DFT results

an N dangling bond (backed by two Si and one Ga) with added F near the interface of Si3N4 on the polar faces of Al0.25Ga0.75N, 1.3 Å into the amorphous Si3N4 from interface 1, the metal face, (0001), of Al0.25Ga0.75N against Si3N4 / HSE06 hybrid DFT (remark: one site in one model; the carrier is trapped on other atoms nearby; the site was built around H, so may be tight; a lower structure may be missing; the passivant also bonds to other atoms; not checked against measurements) / binding energy E$_{b}$ referenced to an isolated F atom, positive for a bound state, with the defect charge unchanged at 0: 1.61 eV
an N vacancy with added F near the interface of Si3N4 on the polar faces of GaN, 5.1 Å into the amorphous Si3N4 from interface 1, the Ga face, (0001), of GaN against Si3N4 / HISS (remark: one site in one model; includes a wider rearrangement of the stack; not checked against measurements) / binding energy E$_{b}$ referenced to an isolated F atom, positive for a bound state, with the defect charge unchanged at +1: 1.61 eV / binding energy E$_{b}$ referenced to an isolated F atom, positive for a bound state, with the defect charge unchanged at 0: 1.80 eV / F removal energy referenced to the free atom at E$_{F}$ = (E$_{c}$ + E$_{v}$)/2 of GaN (positive if bound): 3.91 eV / binding energy with respect to free atomic fluorine for a Fermi level at the GaN conduction-band edge (positive means favourable): 1.33 eV
O dangling bond (backed by one Si) with added F near the interface of SiO2 on the polar faces of 4H-SiC, a-SiO$_{2}$, 3.3 Å from interface 1 with the Si-terminated (0001) face of 4H-SiC / HSE06 hybrid DFT (remark: one site in one model; the site was built around H, so may be tight; a lower structure may be missing; the passivant doesn't stay bonded at the defect; the defect moves or rebonds away from this site; its depth differs with its charge; not checked against measurements) / binding energy E$_{b}$ referenced to an isolated F atom, positive for a bound state, with the defect charge unchanged at -1: 4.41 eV / E$_{b}$(F) (free-atom reference, E$_{F}$ = E$_{V}$ of 4H-SiC, positive if bound): 6.01 eV / F removal energy referenced to the free atom at E$_{F}$ = (E$_{c}$ + E$_{v}$)/2 of 4H-SiC (positive if bound): 4.41 eV / E$_{bind}$(F) (isolated-atom reference, exothermic positive, E$_{F}$ = E$_{CBM}$ of 4H-SiC): 4.60 eV
an O dangling bond (backed by one Si) with added F near the interface of SiO2 on Si0.75Ge0.25(001) strained to Si, 5.4 Å into the amorphous SiO2 from interface 1 / HISS (remark: one site in one model; the site was built around H, so may be tight; a lower structure may be missing; the passivant doesn't stay bonded at the defect; the defect moves or rebonds away from this site; not checked against measurements) / binding energy E$_{b}$ referenced to an isolated F atom, positive for a bound state, with the defect charge unchanged at -1: 2.36 eV / fluorine binding energy referenced to the free atom (Fermi energy at the Si$_{0.75}$Ge$_{0.25}$ valence-band maximum, positive if favourable): 2.36 eV / F removal energy referenced to the free atom at E$_{F}$ = (E$_{c}$ + E$_{v}$)/2 of Si$_{0.75}$Ge$_{0.25}$ (positive if bound): 2.36 eV / binding energy with respect to free atomic fluorine for a Fermi level at the Si$_{0.75}$Ge$_{0.25}$ conduction-band edge (positive means favourable): 2.36 eV